Task: estimate the DD-r2SCAN result for C replacing O (C_O) in monoclinic zirconium oxide [P2₁/c, No. 14] (oxygen site having 4 zirconium neighbours, mean distance 2.21 Å, excess of spin-up over spin-down worth 1 μB at charge +1 and 0 μB at charge 0, charge +1 relaxed to a metastable form) (remark: one charge is never the lowest (negative U)).
Answer: transition level above valence band (+1/0) 3.32 eV and transition level below conduction band (+1/0) 2.69 eV

Q: What does HSE06 give for interstitial Pd in ceria (CeO2) [Fm-3m] (remark: a lower state may be missing; less sure for a partly filled d or f shell; r2SCAN misplaces the host's 4f levels; the host's gap may be too narrow; this method missed its lab check)?
A: The transition level above valence band (+4/+2) is 1.30 eV, the transition level below conduction band (+4/+2) is 2.33 eV, the transition level above valence band (+2/+1) is 2.39 eV, the transition level below conduction band (+2/+1) is 1.24 eV, the transition level above valence band (+1/0) is 2.86 eV and the transition level below conduction band (+1/0) is 0.77 eV.

Q: What does r²SCAN give for Al on Si's site next to interstitial H in Si2N2O [Cmc21] (in its lowest form at each charge) (remark: the pair may not be bound; not checked against measurements)?
A: The transition level above valence band (0/-2) is 4.04 eV, the pressure coefficient of the transition level's height above the valence band (0/-2) is 30 meV/GPa and the pressure coefficient of the transition level's depth below the conduction band (0/-2) is 37 meV/GPa.

Q: What does rev-vdW-DF2 give for a single As atom adsorbed on a suspended 2H-MoS₂ monolayer (remark: the same atoms are lower as another defect; such values missed their lab check)?
A: The transition level above valence band (+1/0) is 0.34 eV, the transition level below conduction band (+1/0) is 1.39 eV, the transition level relative to the vacuum level (+1/0) is -5.82 eV, the transition level above valence band (0/-1) is 1.58 eV, the transition level below conduction band (0/-1) is 0.14 eV and the transition level relative to the vacuum level (0/-1) is -4.58 eV.

Q: What does r²SCAN give for Co on C's site in C [Fd-3m] (net spin 1 μB at charge 0 and 2 μB at charge -1) (remark: this method missed its lab check)?
A: The transition level above valence band (0/-1) is 2.96 eV and the transition level below conduction band (0/-1) is 1.40 eV.

In experiments on Al0.5In0.5P (alloy, F-43m), the defect level below the conduction band is 72 meV (for Se, donor).
Task: estimate the HSE06 + a hydrogenic model with r2SCAN's band mass result for Se replacing P (Se_P) in AlInP₂ [P4̄m2, No. 115] (remark: this method missed its lab check).
Answer: transition level above valence band (+1/0) 2.22 eV and transition level below conduction band (+1/0) 0.05 eV

Task: estimate the r²SCAN result for Mg on Si's site next to Si on C's site in 4H-SiC [P63mc] (on the quasi-cubic site of C and the quasi-cubic site of Si, net spin 1 μB at charge +1 and 0 μB at charge 0, in a metastable form at charge +1) (remark: one charge is never the lowest (negative U); this method missed its lab check).
Answer: transition level above valence band (+1/0) 0.22 eV and transition level below conduction band (+1/0) 2.39 eV

Q: What does HISS give for a complex of Sn replacing In and the O vacancy (Sn_In–V_O) in bixbyite indium sesquioxide [Ia3̄, No. 206] (In sublattice position coordinated by 6 O atoms, mean separation 2.19 Å, total spin magnetization 1 μB (charge state +2), 0 μB (charge state +1)) (remark: one charge is never the lowest (negative U); the pair isn't bound at some charges; this method missed its lab check)?
A: The transition level above valence band (+2/+1) is 2.64 eV and the transition level below conduction band (+2/+1) is 0.91 eV.

Q: What does HSE06 give for W on Zr's site in HfZrO4 [Cmmm] (remark: spin-orbit coupling matters here, and is left out; less sure for a partly filled d or f shell; a charge may not be stable; the carriers may be the host's own; the host's gap may be too narrow)?
A: The transition level above valence band (-1/-3) is 5.28 eV and the transition level below conduction band (-1/-3) is 0.07 eV.

Q: What does r²SCAN give for a complex of antisite As on the Ga sublattice and C replacing As (As_Ga–C_As) in zinc-blende gallium monoarsenide (most favourable atomic arrangement for each defect charge)?
A: The transition level above valence band (+1/0) is 0.42 eV, the pressure coefficient of the transition level's height above the valence band (+1/0) is 20 meV/GPa and the pressure coefficient of the transition level's depth below the conduction band (+1/0) is 91 meV/GPa.

Q: What does r2SCAN with HSE06 band edges give for Nb replacing Be (Nb_Be) in bromellite (beryllium monoxide) (remark: less sure for a partly filled d or f shell; an unsure finite-size correction; a charge may not be stable; the host's gap may be too narrow)?
A: The transition level above valence band (-2/-3) is 8.66 eV and the transition level below conduction band (-2/-3) is 0.91 eV.

Task: estimate the HISS result for a complex of C replacing Si and a H interstitial (C_Si–Hᵢ) in zinc-blende SiGe (alloy with ordered site occupancy, spin-only moment 0 μ_B at charge state +1, 1 μ_B at charge state 0) (remark: the same atoms are lower as another defect; this method missed its lab check).
Answer: transition level above valence band (+1/0) 0.27 eV and transition level below conduction band (+1/0) 1.08 eV

Task: estimate the r²SCAN result for a complex of Sn replacing Si and a Na interstitial (Sn_Si–Naᵢ) in quartz (silicon(IV) oxide) [P3₂21, No. 154] (most favourable atomic arrangement for each defect charge) (remark: not checked against measurements).
Answer: transition level above valence band (+1/0) 3.91 eV

Task: estimate the HSE06 + a hydrogenic model with r2SCAN's band mass result for a Li interstitial (Liᵢ) in Ge₄SeS₃ [P1̄, No. 2] (alloy with an ordered atomic arrangement) (remark: a lower state may be missing; this method missed its lab check).
Answer: transition level above valence band (+1/0) 1.61 eV and transition level below conduction band (+1/0) 0.03 eV

Task: estimate the r2SCAN with HSE06 band edges result for Pd replacing Al (Pd_Al) in Al₇BN₈ [Cm, No. 8] (alloy with ordered site occupancy, 4b crystallographic site with 4 adjacent nitrogen atoms, 1.90 Å away on average) (remark: less sure for a partly filled d or f shell; the host's gap may be too narrow).
Answer: transition level above valence band (0/-1) 2.51 eV, transition level below conduction band (0/-1) 2.57 eV, transition level above valence band (-1/-2) 3.15 eV and transition level below conduction band (-1/-2) 1.93 eV

Task: estimate the r2SCAN+rVV10 with spin–orbit coupling result for N atom adsorbed on the surface of a freestanding 1T-PtS₂ monolayer (remark: the same atoms are lower as another defect; such values missed their lab check).
Answer: transition level above valence band (+1/0) -0.10 eV, transition level below conduction band (+1/0) 2.11 eV, transition level relative to the vacuum level (+1/0) -6.70 eV, transition level above valence band (0/-1) 1.14 eV, transition level below conduction band (0/-1) 0.87 eV and transition level relative to the vacuum level (0/-1) -5.46 eV

Task: estimate the HSE06 result for a complex of Ca replacing Hf and a F interstitial (Ca_Hf–Fᵢ) in monoclinic hafnium dioxide (spin magnetic moments of 0 and 1 μB in charge states -1 and -2, respectively) (remark: the same atoms are lower as another defect; it has rearranged away from the named sites; one charge is never the lowest (negative U)).
Answer: transition level above valence band (-1/-2) 2.67 eV and transition level below conduction band (-1/-2) 3.05 eV

Q: What does HSE06 give for N replacing O (N_O) in rock-salt magnesium monoxide (spin magnetic moments of 1 and 0 μB in charge states 0 and -1, respectively)?
A: The transition level above valence band (0/-1) is 2.44 eV and the transition level below conduction band (0/-1) is 4.10 eV.

Task: estimate the r2SCAN+rVV10 result for substitutional CH at the S site in a freestanding GaS monolayer (remark: such values missed their lab check).
Answer: transition level above valence band (+1/0) 0.13 eV, transition level below conduction band (+1/0) 2.67 eV, transition level relative to the vacuum level (+1/0) -6.36 eV, transition level above valence band (0/-1) 0.68 eV, transition level below conduction band (0/-1) 2.12 eV and transition level relative to the vacuum level (0/-1) -5.81 eV

Q: What does HSE06 give for Ta on Zn's site in MgZn7Se8 [F-43m] (an ordered alloy, on the 4b site with 4 Se neighbours at a mean 2.47 Å) (remark: spin-orbit coupling matters here, and is left out; less sure for a partly filled d or f shell; the host's gap may be too narrow)?
A: The transition level above valence band (+3/+2) is 0.43 eV, the transition level below conduction band (+3/+2) is 2.07 eV, the transition level above valence band (+2/+1) is 0.91 eV and the transition level below conduction band (+2/+1) is 1.59 eV.

Q: What does r²SCAN give for a complex of C replacing N and C replacing Si (C_N–C_Si) in β-trisilicon tetranitride (most favourable atomic arrangement for each defect charge) (remark: its two charges lie on unlike sites or axes; not checked against measurements)?
A: The transition level above valence band (0/-1) is 1.58 eV, the pressure coefficient of the transition level's height above the valence band (0/-1) is 36 meV/GPa and the pressure coefficient of the transition level's depth below the conduction band (0/-1) is -22 meV/GPa.

Q: What does r2SCAN with HSE06 band edges give for a H interstitial (Hᵢ) in ZnMgO₂ [Pmc2₁, No. 26] (alloy with an ordered atomic arrangement) (remark: a lower state may be missing; the host's gap may be too narrow)?
A: The transition level above valence band (+1/-1) is 3.69 eV and the transition level below conduction band (+1/-1) is 0.17 eV.

Q: What does HSE06 give for a Ru interstitial (Ruᵢ) in rhombohedral barium titanium oxide [R3m, No. 160] (remark: a lower state may be missing; less sure for a partly filled d or f shell; the host's gap is unsure; this method missed its lab check)?
A: The transition level above valence band (+4/+3) is 1.06 eV, the transition level below conduction band (+4/+3) is 3.09 eV, the transition level above valence band (+3/+2) is 2.13 eV, the transition level below conduction band (+3/+2) is 2.03 eV, the transition level above valence band (+2/+1) is 2.39 eV and the transition level below conduction band (+2/+1) is 1.77 eV.

Q: What does dielectric-dependent range-separated hybrid r2SCAN give for Co atom adsorbed on the surface of a freestanding 1T-HfS₂ monolayer (remark: a shallow level, mostly set by the cell's size; depends on the cell's size; such values missed their lab check)?
A: The transition level above valence band (+1/0) is 2.34 eV, the transition level below conduction band (+1/0) is 0.71 eV and the transition level relative to the vacuum level (+1/0) is -5.15 eV.

Task: estimate the r2SCAN with HSE06 band edges result for a Cl interstitial (Clᵢ) in Al₈SbAs₇ [F4̄3m, No. 216] (alloy with an ordered atomic arrangement) (remark: a lower state may be missing).
Answer: transition level above valence band (+1/-1) 0.70 eV and transition level below conduction band (+1/-1) 0.95 eV

Task: estimate the HSE06 result for an Au interstitial (Auᵢ) in Al₂SbAs [P4̄m2, No. 115] (alloy with an ordered atomic arrangement) (remark: a lower state may be missing; spin-orbit coupling matters here, and is left out; less sure for a partly filled d or f shell; this method missed its lab check).
Answer: transition level above valence band (+1/-1) 1.09 eV and transition level below conduction band (+1/-1) 0.25 eV

Q: What does r²SCAN give for interstitial O in amorphous InGaZnO4 (cooled at 270 K/ps) (at a site where it rests at charge 0 as a peroxide ion, with O bonded to Zn at 1.94 Å, Zn at 1.98 Å, and O bonded to Zn at 1.93 Å, In at 2.15 Å) (remark: a learned potential made the glass; not checked against measurements, and a related check on crystals missed; one site in one model; includes a lasting rearrangement of the glass)?
A: The transition level above valence band (0/-2) is 0.49 eV.

Q: What does DD-RSH-CAM give for Cr replacing Al (Cr_Al) in YAG (yttrium aluminium garnet) [Ia3̄d, No. 230] (Wyckoff 16a site, 6-fold coordinated by O, mean neighbour distance 1.92 Å) (remark: less sure for a partly filled d or f shell; the carriers may be the host's own; a charge may not be stable; the host's gap may be too wide; this method missed its lab check)?
A: The transition level above valence band (+3/+1) is 0.67 eV, the transition level below conduction band (+3/+1) is 7.41 eV, the transition level above valence band (0/-1) is 6.74 eV and the transition level below conduction band (0/-1) is 1.34 eV.

Task: estimate the r2SCAN+rVV10 with spin–orbit coupling result for As_Se in free-standing monolayer 1T-HfSe₂ (remark: depends on the cell's size; one charge is never the lowest in HSE06 (negative U); such values missed their lab check).
Answer: transition level above valence band (+1/0) -0.60 eV, transition level below conduction band (+1/0) 1.38 eV and transition level relative to the vacuum level (+1/0) -6.31 eV

Q: What does HSE06 give for B replacing O (B_O) in B-niobia (site 8f (2 × Nb, mean bond length 1.94 Å)) (remark: a lower state may be missing; an unsure finite-size correction; the host's gap is unsure)?
A: The transition level above valence band (+5/+4) is 3.26 eV and the transition level below conduction band (+5/+4) is 0.82 eV.

Task: estimate the r2SCAN+rVV10 result for Ni_i (intralayer) in free-standing monolayer 1T-SnS₂ (remark: the same atoms are lower as another defect; a charge between them is left out, and may be lower; such values missed their lab check).
Answer: transition level above valence band (+2/0) 0.38 eV

Task: estimate the r2SCAN+rVV10 with spin–orbit coupling result for a 2% biaxially compression-strained free-standing 2H-WSe₂ monolayer carrying a single Ti adatom (remark: the same atoms are lower as another defect; such values missed their lab check).
Answer: transition level above valence band (+1/0) 0.67 eV, transition level below conduction band (+1/0) 0.76 eV, transition level relative to the vacuum level (+1/0) -4.36 eV, transition level above valence band (0/-1) 1.72 eV, transition level below conduction band (0/-1) -0.30 eV and transition level relative to the vacuum level (0/-1) -3.30 eV